{"compound": "α-PbO2-type TiO2 with 1 Mg and 2 Sb both substituting for Ti per 16 formula units", "system": "relaxed to zero stress, lowest-energy configuration sampled", "method": "DFT-LDA", "remark": "the same calculation in r2SCAN+rVV10 missed its lab check; the rutile cell can't hold a distortion that may lower it; these methods wrongly put other TiO2 phases below rutile; the α-PbO2-type cell's phonons weren't tested", "energy relative to rutile [meV per formula unit]": -15.7}